Task: estimate the HSE06 result for monoclinic Ba8Pd4TeS3 (No. 12).
Answer: calculated electronic band gap 0.65 eV

Task: estimate the HSE06 result for the (10-11) face of rhombohedral Ag7In6 (No. 166) (d_slab = 14.4 Å).
Answer: WF 4.14 eV

Task: estimate the v2-sregTM result for Sc substituting for Ti in TiNb3 (Fm-3m) (1 in 8).
Answer: electronic density of states near the Fermi level (within about 0.4 eV) 1.635 states/eV per atom

Q: What does PBEsol give for P substituting for S in Y6CuSe3S2 (C2/m) (1 in 8)?
A: The substitutional energy is 0.80 eV.